Computed values

BCaCoO$_{4}$ (Ccc2)
functional: r2SCAN
largest spin moment on one atom: 2.860 μB

Hf$_{2}$O$_{8}$TiV (Cm), +2% biaxial strain in the (100) plane, other dimensions held
functional: PBEsol
largest spin moment on one atom: 0.722 μB
energy relative to the unstrained cell: 12.08 meV/atom
mean in-plane stress, positive in tension: 7.068 GPa

WCrO3F2 (P21/m)
functional: PBE+U
largest spin moment on one atom: 3.750 μB

Ba$_{2}$Co$_{3}$KO$_{6}$ (Fmm2)
functional: PBE+U
largest spin moment on one atom: 1.730 μB

Ba$_{4}$FeMnO$_{6}$ (Cc)
functional: PBE+U
largest spin moment on one atom: 4.440 μB

Co$_{4}$Fe$_{5}$Pd (P4/mmm), -2% biaxial strain in the (001) plane
functional: PBE
largest spin moment on one atom: 2.860 μB
energy relative to the unstrained cell: 4.925 meV/atom
mean in-plane stress, positive in tension: -3.438 GPa

Co3Bi4O6F6 (P1)
functional: PBE+U
largest spin moment on one atom: 2.760 μB

NdS (Fm-3m), +2.4% uniaxial strain along [001], other dimensions held
functional: HSE06
largest spin moment on one atom: 3.049 μB